Calculated properties

When an In atom (bonded to 5 O; 3.82 Å from the defect) at an O vacancy (charge +2; the missing O was bonded to 2 In and 1 Ga; nearest metals In at 2.4 Å, In at 2.5 Å, Ga at 2.9 Å, Ga at 3.0 Å and Zn at 3.1 Å) in low-density non-crystalline InGaZnO4 (mass density 5.53 g/cm³) is calculated with HSE06 on r²SCAN geometries (remark: such values missed their lab check, which had only other elements; a learned potential made the glass; the sign means little, as η is near 1), the nuclear quadrupole interaction constant C_Q(¹¹⁵In) is -199 MHz.